DFT results

La8Si5As [I-4], neutral Xe interstitial, 28-atom cell; r²SCAN; density of states within about 0.4 eV of the Fermi energy: 0.670 states/eV per atom
ScMnRh6 [Pmmm], neutral O interstitial, 32-atom cell; r2SCAN+rVV10; density of states within about 0.4 eV of the Fermi energy: 0.948 states/eV per atom; net spin magnetisation per cell: 0.001 μB; largest atomic spin magnetic moment: 3.815 μB
ScNiAl4 [P21/m], Hg substituting for Al (4-fold site), 1 in 16; r2SCAN+SOC; density of states within about 0.4 eV of the Fermi energy: 0.316 states/eV per atom
mitrofanovite Pt3Te4 [R-3m, no. 166], I_{Te} (site 1 of 2), 1-in-16 replacement; r²SCAN; density of states within about 0.4 eV of the Fermi energy: 0.339 states/eV per atom
GaNiV [I4mm, no. 107], neutral vanadium-on-Ni antisite, 27-atom supercell; LDA; density of states within about 0.4 eV of the Fermi energy: 0.867 states/eV per atom; spin polarization near the Fermi level: -1.55 %; net spin magnetisation per cell: 0.901 μB; largest atomic spin magnetic moment: 0.539 μB
Pt9Sn2Bi [P4/mmm], neutral Bi-on-Pt antisite (site 4 of 4), 24-atom cell; HSE06; density of states within about 0.4 eV of the Fermi energy: 0.397 states/eV per atom
Co2Se3 [R-3c, no. 167]; LDA; density of states within about 0.4 eV of the Fermi energy: 0.542 states/eV per atom
Bi2CuO4 [P4/ncc], Ni substituting for Bi, 1 in 8; WC (remark: not the ground state); density of states within about 0.4 eV of the Fermi energy: 0.326 states/eV per atom; spin polarization near the Fermi level: -8.97 %; net spin magnetisation per cell: 0.990 μB; largest atomic spin magnetic moment: 1.413 μB